We ran LDA on SrB$_2$S$_4$ (#66) and found that its calculated minimum vertical band gap is 2.337 eV.

When B6SbP5 (P31m) is calculated with PBEsol (remark: doubtful), the static k value is 10.2.

We ran r2SCAN on MnPt$_4$ (#87) (remark: not the ground state) and found that its net magnetic moment μ is 1.09 μB per atom.

When Cu2GeSTe2 (Cm) is calculated with r2SCAN, the calculated band gap E$_g$ is 0.00 eV.